Crystal & Space group & Theory & Remark & Result \\
\hline
BrCdSbSr & #166 & r2SCAN+rVV10 & - & electron mass (in the ab plane) 0.087 m_e; electron mass (along c) 21 m_e \\
B$_6$Mg$_2$Mo & #191 & r²SCAN & - & mean Bader basin volume (Mg) 4.6 Å³; mean Bader basin volume (Mo) 13.1 Å³; mean Bader basin volume (B) 9.8 Å³ \\
CoCu$_2$O$_7$Sr$_2$ & #1 & r2SCAN+U & - & electrons per atom (filled shells, Cu 3d) 9.0; band centre from the Fermi level (filled shells, Cu 3d) -3.06 eV; electrons per atom (filled shells, Co 3d) 6.9; band centre from the Fermi level (filled shells, Co 3d) -4.80 eV; electrons per atom (filled shells, O 2p) 5.0; band centre from the Fermi level (filled shells, O 2p) -2.75 eV \\
O$_3$PdRh & #65 & r²SCAN & - & log moment slope with log volume 1.85; hydrostatic bulk modulus 207 GPa \\
BCo$_4$Nd & #191 & r²SCAN & 4f moments left out & log moment slope with log volume 1.41; hydrostatic bulk modulus 153 GPa \\
AcGeO$_6$Ru & #163 & r²SCAN & - & electron density of states mass 5.7 m_e; effective density of conduction states at 300 K 3.4e+20 per cm³; distance to the next conduction band of its spin 0.00 eV; hole mass 5.9 m_e; hole density of states mass 5.5 m_e; effective density of valence states at 300 K 3.2e+20 per cm³ \\
CrDy$_4$Ga$_{12}$ & #229 & r²SCAN & - & unscreened plasma energy of free electrons 4.05 eV; lowest plasmon 14.38 eV; plasmonic quality −ε1/ε2 at 633 nm 0.24; sunlight absorbed by an opaque piece 34 %; daylight through a 10 nm film 18 %; mean interband ε2 from 800 to 2500 nm 56 \\
KTl & #64 & r²SCAN & - & electron mass (along b) 0.46 m_e; electron mass (along a) 0.48 m_e; electron mass (along c) 0.73 m_e \\
Si$_4$Ta$_3$Zr$_2$ & #14 & r²SCAN & - & interband ε2 (3 eV) 13; interband ε2 (5 eV) 11 \\
As$_2$Co$_2$La & #129 & r²SCAN & - & formation energy -0.73 eV/atom \\
O$_8$PaSi$_2$Th & #119 & r²SCAN & - & electron mass (along c) 9.5 m_e \\
InO$_6$RuSr$_2$ & #12 & r²SCAN & - & magnetic moment 0.00 μB/atom \\
FeTiRuO6 & P-31c & HSE & - & calculated band gap 1.97 eV \\
NaSbSe$_3$Zn & #11 & r2SCAN+rVV10 & - & nearest neighbours (Zn–Se) 2.46 Å; nearest neighbours (Sb–Se) 2.59 Å; nearest neighbours (Na–Se) 3.00 Å \\
LaYAu2 & P4/mmm & r²SCAN & - & electrons per atom (filled shells, La 5d) 2.2; band centre from the Fermi level (filled shells, La 5d) -2.17 eV; electrons per atom (filled shells, La 4f) 0.2; band centre from the Fermi level (filled shells, La 4f) -1.77 eV; electrons per atom (filled shells, Y 4d) 2.1; band centre from the Fermi level (filled shells, Y 4d) -2.70 eV \\
Fe$_2$Ge$_2$Mn$_2$TaV & #115 & r²SCAN & - & states at the Fermi level per eV per atom of its element (Ta 5d) 0.72; states at the Fermi level per eV per atom of its element (V 3d) 0.42; states at the Fermi level per eV per atom of its element (Mn 3d) 0.54; states at the Fermi level per eV per atom of its element (Fe 3d) 0.79; states at the Fermi level per eV per atom of its element (Ge 4s) 0.039; states at the Fermi level per eV per atom of its element (Ge 4p) 0.063 \\
LaPdSi$_2$ & #63 & r²SCAN & - & colour CIELAB (L*) 76; colour CIELAB (a*) 1; colour CIELAB (b*) 4; colour CIELAB (C*) 5 \\
K2EuTa5O15 & Pbam & r²SCAN & - & other spins edge below the valence band top 0.10 eV; other spins edge above the conduction band bottom 2.58 eV \\
CoSiSm & #129 & r²SCAN & - & nearest neighbours (Co–Si) 2.34 Å; nearest neighbours (Sm–Co) 2.92 Å \\
Br$_6$I$_2$Pu & #15 & r2SCAN+rVV10 & - & electrons per atom (filled shells, Pu 6d) 2.2; electrons per atom (filled shells, Pu 5f) 5.0; band centre from the valence band top (filled shells, Pu 5f) -1.90 eV; electrons per atom (filled shells, I 5p) 4.8; band centre from the valence band top (filled shells, I 5p) -1.59 eV; electrons per atom (filled shells, Br 4p) 5.1 \\
NaZr2(PO4)3 & R-3c & r²SCAN & - & electron effective mass 9.20 m_e \\
Au$_2$F$_8$Pt & #2 & r2SCAN+rVV10 & - & elastic constant (C44) 25.3 GPa; elastic constant (C55) 23.3 GPa; elastic constant (C66) 15.8 GPa; elastic constant (C14) -4.9 GPa; elastic constant (C15) -7.4 GPa; elastic constant (C16) 4.9 GPa \\
AsLa$_8$Sb$_4$Se$_3$ & #166 & r2SCAN+rVV10 & - & calculated band gap 0.00 eV \\
MnS$_2$Sc$_2$Se$_2$ & #8 & r²SCAN & - & distance to the next valence band of its spin 0.05 eV \\
Bi$_3$LaMg$_2$ & #26 & r2SCAN+rVV10 & - & states at the Fermi level 0.11 per eV per atom \\
GaS$_3$Sr & #2 & HSE & - & calculated band gap 3.43 eV \\
Ga$_3$MoPd$_{12}$ & #123 & r²SCAN & - & formation energy -0.37 eV/atom \\
BiRhSc & #216 & r²SCAN & - & volume 21.9 Å³/atom \\
BiIn$_2$ & #63 & r2SCAN+rVV10 & - & field gradient Vzz (Bi) -22.7 ×10²¹ V/m²; field gradient's asymmetry (Bi) 0.10; quadrupole coupling size (Bi) 232 MHz; highest NQR line (Bi) 38.6 MHz \\
Al$_8$CoPd$_2$ & #12 & r²SCAN & - & states at the Fermi level per eV per atom of its element (Co 3d) 0.43; states at the Fermi level per eV per atom of its element (Pd 4d) 0.11; states at the Fermi level per eV per atom of its element (Al 3p) 0.20 \\
AuYZn & #189 & r²SCAN & - & shear modulus 29.6 GPa; Young's modulus 80.5 GPa; Poisson ratio 0.36; density 9.46 g/cm³; hydrostatic bulk modulus 94.7 GPa; universal anisotropy index 1.1 \\
FeGaMnW & #216 & r²SCAN & - & volume 13.3 Å³/atom \\